Calculations on a 2D sheet of Hg6TeS3Se2 with SCAN yield an electron effective mass m* of 0.23 m0.
With TASK, we obtain for sodium silver aluminum fluoride (NaAg2AlF6) (Fm-3m) an electron effective mass m* of 0.57 m0.
With r²SCAN+D3(BJ), we obtain for C6H4ClNO (P2_1) (+1% biaxial strain in the (100) plane) (remark: doubtful) an electron effective mass m* of 4.29 m0.
Calculations on LiNbO3-type ZnGeO3 (R3c) (at 1.5 GPa) with r²SCAN yield an electron effective mass m* of 0.25 m0.